Crystal	System	Theory	Remark	Result
interstitial Si near the interface of SiO2 on Si(001) (model 3)	amorphous SiO2 side of interface 1, depth 0.2 Å, bound to 2 O and 2 Si in the +2 charge state, 1 O and 2 Si in the 0 state	HISS	one site in one model; one charge is only metastable; the defect moves or rebonds away from this site; its depth differs with its charge; the same calculation in HSE06 missed its lab check	thermodynamic transition level ε(+2/+1) relative to the Si valence band maximum -0.50 eV
an O vacancy with added H near the interface of HfO2/SiO2 on Si(001) (model 2)	0.8 Å into the amorphous SiO2 from interface 1, the upper (001) face of Si against SiO2	HISS	one site in one model; a metastable level in HSE06; the passivant doesn't stay bonded at the defect; includes a wider rearrangement of the stack; its depth differs with its charge; the same calculation in HSE06 missed its lab check	thermodynamic transition level ε(0/-1) relative to the Si valence band maximum 0.60 eV